compound, case, functional, remark, stable charge state q at E_F = E_V (amorphous InGa3Zn2O8) [e], charge state of lowest formation energy at the conduction band minimum of amorphous InGa3Zn2O8 [e]
Ga on Hf's site near the interface of amorphous HfO2 on amorphous InGa3Zn2O8, "1.9 Å into the amorphous HfO2 from interface 1, at a site bonded to 6 O", HISS, one site in one model; shallow levels aren't counted, 1, -1
N_O defect near the interface between amorphous Al2O3 and the amorphous InGa3Zn2O8 beneath it, "mixed Ga/In coordination (2 Ga, 1 In), 1.1 Å inside a-InGa3Zn2O8 from interface 1", r²SCAN, one site in one model; shallow levels aren't counted; includes a wider rearrangement of the stack; a more oxidized form may be more stable; its depth differs with its charge, 5, -1